First-principles data

Calculations on AuMg3Ca2 (space group R-3m, No. 166) with PBEsol yield a lowest zone-center optical phonon frequency (negative if imaginary) of 45.78 cm^-1, an e-ph resistivity at room temperature (I ∥ ab) of 16.07 μΩ·cm, a phonon-limited resistivity along the c axis at room temperature of 14.40 μΩ·cm, a λ_ep of 0.337 and an electronic mean free path at room temperature of 8.981 nm.
With r2SCAN, we obtain for HfSnGe2O7 (space group C2, No. 5) a length of lattice vector a of 7.192 angstrom, a lattice constant b of 8.664 angstrom, a lattice parameter c of 4.862 angstrom, a density of 6.181 g/cm3, an average nearest-neighbor distance of 1.821 angstrom and an interaxial angle β in the conventional cell of 100.4 °.
With PET-OMat-S (machine-learned potential), we obtain for Mg2CdSc6Hg3 (space group Cmmm) an E_f of -0.29 eV atom⁻¹.
Calculations on Al5InAs6 (space group R3, No. 146) with HSE06 yield a calculated min. direct gap of 2.302 eV.
With PBEsol on HSE06 bands + spin-orbit coupling, we obtain for Si2CGe (space group I-42d, No. 122) a hole mobility perpendicular to the c axis at room temperature of 69.16 cm² V⁻¹ s⁻¹, a hole drift mobility μ_p (∥ c, T = 300 K) of 69.74 cm² V⁻¹ s⁻¹, a 300 K average hole mobility in the plane of the applied strain of 69.16 cm² V⁻¹ s⁻¹ and a hole mobility μ_h normal to the plane of strain at room temperature of 69.74 cm² V⁻¹ s⁻¹.
Calculations on GaPt2Zr2Sb (space group I-42d, No. 122) (ε_[110] = +0.8%, uniaxial) with r2SCAN yield a length of lattice vector a of 6.313 angstrom, a lattice parameter c of 12.52 angstrom, a density of 10.17 g/cm3, an average nearest-neighbor distance of 2.683 angstrom, a shortest Pt–neighbor distance in the first coordination shell of 2.662 angstrom and a distance from Pt to its farthest first-shell neighbor of 2.793 angstrom.
With EAM (force field), we obtain for W7Ti2 (space group P-3m1, No. 164) a Hill shear modulus of 123.9 GPa, a Young's modulus E in the Hill approximation of 316.7 GPa, a C11 of 413.5 GPa, a C12 of 157.3 GPa, a C13 of 144.1 GPa and a C33 of 420.0 GPa.
Calculations on ordered Hf0.5Zr0.5Br4 (space group P2, No. 3) with r2SCAN+D3(BJ)-ATM yield an atomic volume of 32.8 Å3/atom.
Calculations on InGa3NP2As (space group Pmm2) with r2SCAN yield a lowest zone-center optical phonon frequency (negative if imaginary) of 79.06 cm^-1.
With r2SCAN, we obtain for PtSnO4 (space group I41md, No. 109) a reciprocal of the direction-averaged inverse hole effective mass of 2.095 m0.
Calculations on AuCu2PSe4 (space group I-42m) (on the lattice of AgCu2PSe4) with r2SCAN (remark: doubtful: the gap is so narrow that the bands may be crossed or inverted) yield a calculated band gap of 0.04 eV.
Calculations on half-Heusler PtMgSb with HSE06 yield an atomic volume of 20.6 Å3/atom.